DFT (PBE) predicts that trigonal InGaAlP3 in P3m1 has a hole mass (harmonic mean over directions) of 0.242 m_e, a shear modulus (Hill average) of 41.20 GPa, a Young's modulus (Hill average) of 103.7 GPa, an elastic constant C11 of 132.8 GPa and an elastic constant C12 of 43.57 GPa.
r2SCAN+SOC gives trigonal MgCd5Se3Te3 in P3m1 a hole mass (harmonic mean over directions) of 0.248 m_e.
PBE+D4 gives monoclinic GaAl3N4 in Pm (-2% equibiaxial strain in (010)) a hole mass (harmonic mean over directions) of 0.672 m_e.
r2SCAN meta-GGA gives cubic perovskite BaTiO3 (remark: doubtful) a hole mass (harmonic mean over directions) of 1.194 m_e.
DFT (PBE) predicts that tetragonal CaSrSn2O6 in P4/mmm (at 6 GPa) (remark: doubtful) has a hole mass (harmonic mean over directions) of 1.004 m_e.
DFT (PBE) gives trigonal BaSr2Hf3O9 in P-3m1 (remark: doubtful) a hole mass (harmonic mean over directions) of 1.275 m_e.
GLLB-SC predicts that monoclinic InGa5N6 in Cm (uniaxial [100] strain of +3%, laterally clamped) has a hole mass (harmonic mean over directions) of 0.402 m_e.
DFT (PBEsol) predicts that rhombohedral AgLaO2 in R-3m (remark: doubtful) has a hole mass (harmonic mean over directions) of 0.922 m_e.
LAK gives ScTaO4 in Cmmm a hole mass (harmonic mean over directions) of 2.082 m_e.
DFT (PBE) gives monoclinic VNbO5 in Pm (-0.8% equibiaxial strain in (001)) a hole mass (harmonic mean over directions) of 2.087 m_e.
DFT (PBEsol) gives Li3AlH6 in R-3 a hole mass (harmonic mean over directions) of 1.001 m_e.
DFT (PBEsol) predicts that monoclinic NaBO2 in P21/c has a hole mass (harmonic mean over directions) of 2.884 m_e.
WC gives rhombohedral SrTiO3 in R3m (remark: doubtful) a hole mass (harmonic mean over directions) of 1.118 m_e.
DFT (PBE) gives orthorhombic Ba3Ti2ZrO9 in Cmmm (-2.4% equibiaxial strain in (001)) (remark: doubtful) a hole mass (harmonic mean over directions) of 1.242 m_e.
PW91 predicts that orthorhombic HfGeO4 in Cmmm (with the lattice vectors of HfSiO4) has a hole mass (harmonic mean over directions) of 1.671 m_e.
DFT (PBEsol) gives orthorhombic AgBF4 in Cmcm (remark: doubtful) a hole mass (harmonic mean over directions) of 4.511 m_e.
DFT (PBE) gives alpha-NaS in P-62m (+1% equibiaxial strain in (0001)) a hole mass (harmonic mean over directions) of 1.085 m_e, an energy relative to the unstrained cell of 0.577 meV/atom and a mean in-plane stress, positive in tension of 0.644 GPa.
DFT-LDA gives α-B in R-3m (-2.4% equibiaxial strain in (10-10)) a hole mass (harmonic mean over directions) of 0.279 m_e. In experiments on unstrained B (β-rhombohedral, R-3m), the hole mass is 1.8 m_e.
LDA (VWN) gives MgCdZnO3 in P3m1 (-3% biaxial strain in the (0001) plane) a hole mass (harmonic mean over directions) of 1.019 m_e.
DFT (PBEsol) predicts that B4N3P in Cm (+2.4% shear strain between [010] and [100]) has a hole mass (harmonic mean over directions) of 0.340 m_e, an energy relative to the unstrained cell of 2.999 meV/atom and a shear stress of 5.505 GPa.
WC predicts that MgZnO2 in P3m1 has a hole mass (harmonic mean over directions) of 0.796 m_e.
DFT-LDA gives wurtzite CuCl in P63mc a hole mass (harmonic mean over directions) of 0.735 m_e. Measurements on CuCl (F-43m) find a hole mass of 2 m_e (from emission band temperature shift, exciton-electron collision emission).
DFT (PBEsol) predicts that rhombohedral NaBiZr2O6 in R3 has a hole mass (harmonic mean over directions) of 2.881 m_e, a shear modulus (Hill average) of 61.67 GPa, a Young's modulus (Hill average) of 156.9 GPa, an elastic constant C11 of 218.8 GPa and an elastic constant C12 of 93.11 GPa.
DFT (PBE) predicts that monoclinic Al2B2N3P in Cm (remark: doubtful) has a hole mass (harmonic mean over directions) of 0.457 m_e.
PBE+D3 predicts that rhombohedral Sb3AsSe3 in R3m (uniaxial strain ∥ [1-100]: +2.4%) (remark: doubtful) has a hole mass (harmonic mean over directions) of 0.759 m_e.
DFT-LDA predicts that Ba2InSbSe5 in Cmc21 (-1.5% biaxial strain in the (001) plane) has a hole mass (harmonic mean over directions) of 0.567 m_e, an energy relative to the unstrained cell of 2.586 meV/atom and a mean in-plane stress, positive in tension of -0.947 GPa.
r2SCAN meta-GGA predicts that rock-salt SrS (at 3 GPa) has a hole mass (harmonic mean over directions) of 0.538 m_e and a melting point of 3103 K. Experiment gives SrS (cubic, Fm-3m) at ambient pressure a melting point of 2226 °C.
LDA+U gives HfVO4 in P-4m2 (remark: doubtful: the gap is so narrow that the bands may be inverted) a hole mass (harmonic mean over directions) of 1.983 m_e.
DFT-LDA predicts that Ga6AsN5 in P31m has a hole mass (harmonic mean over directions) of 0.283 m_e.
r2SCAN+rVV10 gives Ca2SnGeF8 in P4mm (remark: doubtful) a hole mass (harmonic mean over directions) of 2.540 m_e.
LAK gives a two-dimensional (2D) nanosheet of HfSe2 a hole mass (harmonic mean over directions) of 0.220 m_e.
DFT (PBE) predicts that orthorhombic Na2TaNbO6 in Pmm2 (remark: doubtful) has a hole mass (harmonic mean over directions) of 1.642 m_e.